When monoclinic InSc2YN4 [P2/m, monoclinic] (uniaxial [001] strain of -0.5%) is calculated with PET-MAD-S 1.6 (machine-learned potential), the total energy per atom referenced to zero strain is 0.271 meV per atom and the applied uniaxial stress (σ > 0 for tension) is -1.468 GPa.
We ran PET-MAD-S 1.6 (machine-learned potential) on Al5InN4As2 [Cm] (-1.2% uniaxial strain along [001]) and found that its total energy per atom referenced to zero strain is 0.972 meV per atom and its applied uniaxial stress (σ > 0 for tension) is -1.777 GPa.
We ran GGA-PBEsol on Zr4CP4 [I4/mmm] (+1.5% biaxial strain in the (001) plane, other dimensions held) and found that its total energy per atom referenced to zero strain is 8.249 meV per atom and its ⟨σ∥⟩ (tension positive) is 3.624 GPa.
We ran GGA-PBE on tetragonal CoScLiH5 [P4/nmm, tetragonal] (-1.5% (001) biaxial strain) and found that its total energy per atom referenced to zero strain is 1.963 meV per atom and its ⟨σ∥⟩ (tension positive) is -2.265 GPa.
We ran GGA-PBEsol on rhombohedral MoHfNa2O6 [R3, rhombohedral] (uniaxial [1-100] strain of +0.5%) and found that its total energy per atom referenced to zero strain is 0.146 meV per atom and its applied uniaxial stress (σ > 0 for tension) is 0.974 GPa.
We ran SevenNet-0 (machine-learned potential) on orthorhombic zinc metasilicate (ZnSiO3) [Ibam, orthorhombic] ([010] axis strained by +1%, remaining dimensions unchanged) (remark: doubtful) and found that its total energy per atom referenced to zero strain is 0.532 meV per atom and its applied uniaxial stress (σ > 0 for tension) is 1.211 GPa.
We ran MACE-MPA-0 (machine-learned potential) on monoclinic Mo2Ti5C3N4 [Cm, monoclinic] (-1.5% (001) biaxial strain) and found that its total energy per atom referenced to zero strain is 9.048 meV per atom and its ⟨σ∥⟩ (tension positive) is -10.03 GPa.
When TiCoNi2Al2 [P3m1] (+1% biaxial strain in the (0001) plane) is calculated with EAM (force field), the total energy per atom referenced to zero strain is 1.814 meV per atom and the ⟨σ∥⟩ (tension positive) is 2.063 GPa.